According to ωB97M-V//r²SCAN+rVV10 with a CCSD(T) cluster correction, the reaction O-SiH(NMe2)2* → O-SiH2(NMe2)* + MeN=CH2 (β-hydride elimination; following O-H* + SiH(NMe2)3 → O-SiH(NMe2)2* + HNMe2; the grafted Si is bonded to one O of the surface) on amorphous SiO2 with 4.1 OH per nm² (1.45 nm² cell) (remark: not checked against measurements; one patch of a glass that a learned potential made) has an activation barrier of 3.30 eV and a reverse barrier (from the adsorbed products) of 1.81 eV.
At the r²SCAN+rVV10 level, the etch step (*Si)3SiH + HCl(g) → (*Si)2SiHCl + *SiH (HCl breaking the Si-Si back bond) on Si(111), with one H on each top Si atom (1.15 nm² cell) (remark: this method missed its lab check on barriers) shows an activation barrier (from the adsorbed state) of 1.73 eV, a transition-state energy (relative to the separated reactants) of 1.61 eV, a reverse barrier of 1.61 eV and an overall barrier (largest rise from any state to a later one) of 1.73 eV.
At the RPBE//r²SCAN+rVV10 level, the reaction PHC(CH3)3* → PC(CH3)3* + H* (decomposition of an adsorbed fragment; the group's H moves to a surface Ge atom that is three or more bonds from its site, and its P atom bonds to a surface Ge atom that is two bonds from its site) at the two atoms of one dimer (Ge-PHC(CH3)3 and Ge-H) on otherwise bare Si(001)-2×1 with a single-atomic-layer Ge termination (2.36 nm² surface cell) (remark: r2SCAN+rVV10 missed its lab check on barriers) shows an activation barrier of 1.20 eV and a reverse barrier of 0.87 eV.
According to rev-vdW-DF2//r²SCAN+rVV10, the reaction Hhfac → hfac* + H* (by O-H scission, with the H going to the surface's N; Hhfac = hexafluoroacetylacetone (enol)) on clean TiN(100) (1.16 nm² supercell) (remark: r2SCAN+rVV10 missed its lab check on barriers) has an activation barrier (from the adsorbed state) of 0.74 eV and a transition-state energy (relative to the separated reactants) of -1.97 eV.